Simulation summary

r²SCAN predicts that orthorhombic LiY(CN2)2 (Pbcn) (remark: has imaginary modes; without LO-TO splitting) has a top optical phonon of 2253 cm-1. r²SCAN gives tetragonal TmBi2O4I (P4/mmm) (remark: without LO-TO splitting) a top optical phonon of 548 cm-1. r²SCAN gives CaPtO3 (Cmcm) (remark: without LO-TO splitting) a top optical phonon of 671 cm-1. r²SCAN gives trigonal Na14Cd2O9 (P-3) (remark: without LO-TO splitting) a top optical phonon of 492 cm-1. r²SCAN predicts that orthorhombic Pd2Zn (Pnma) (remark: without LO-TO splitting) has a top optical phonon of 228 cm-1. r2SCAN+rVV10 gives rhombohedral YInSe2 (R-3m) (remark: without LO-TO splitting) a top optical phonon of 204 cm-1. r²SCAN gives trigonal CaMg2S3 (P-3m1) (remark: without LO-TO splitting) a top optical phonon of 372 cm-1. r2SCAN+U predicts that orthorhombic MnAl2AsO8 (Cmmm) (remark: without LO-TO splitting) has a top optical phonon of 807 cm-1. r²SCAN predicts that tetragonal RuSbO4 (I41md) (remark: without LO-TO splitting) has a top optical phonon of 747 cm-1. r2SCAN+U predicts that Cu2Mn3O8 (C2/m) (remark: without LO-TO splitting) has a top optical phonon of 689 cm-1. r²SCAN predicts that double perovskite Ba2ScNbO6 (Fm-3m) (remark: without LO-TO splitting) has a top optical phonon of 794 cm-1. r²SCAN gives hexagonal V2GaC (P63/mmc) (remark: without LO-TO splitting) a top optical phonon of 699 cm-1. r²SCAN gives LaGeBO5 (P31) (remark: without LO-TO splitting) a top optical phonon of 1101 cm-1. r²SCAN predicts that monoclinic Ca2RhSnO6 (P21/c) (remark: without LO-TO splitting) has a top optical phonon of 703 cm-1. r²SCAN predicts that rhombohedral BaTa2V2O11 (R-3m) (remark: has imaginary modes; without LO-TO splitting) has a top optical phonon of 1050 cm-1. r²SCAN gives orthorhombic indium antimonate (InSbO4) (Cmmm) (remark: without LO-TO splitting) a top optical phonon of 764 cm-1. r²SCAN predicts that Ir7Si (Fm-3m) (remark: has imaginary modes; without LO-TO splitting) has a top optical phonon of 225 cm-1. r²SCAN gives YMgScS4 (Imma) (remark: without LO-TO splitting) a top optical phonon of 350 cm-1. r²SCAN gives Nb3Rh (Pm-3n) (remark: without LO-TO splitting) a top optical phonon of 299 cm-1. r²SCAN gives D03 Ta3W (remark: without LO-TO splitting) a top optical phonon of 183 cm-1. r²SCAN gives orthorhombic CuRuF5 (Imm2) (remark: has imaginary modes; without LO-TO splitting) a top optical phonon of 611 cm-1. r²SCAN gives rhombohedral Nb3AsP6O24 (R3) (remark: without LO-TO splitting) a top optical phonon of 1248 cm-1. r2SCAN+U gives ZnCr2TiO6 (R3) (remark: without LO-TO splitting) a top optical phonon of 685 cm-1. r2SCAN+rVV10 predicts that rhombohedral InSnSbSe (R3m) (remark: without LO-TO splitting) has a top optical phonon of 170 cm-1.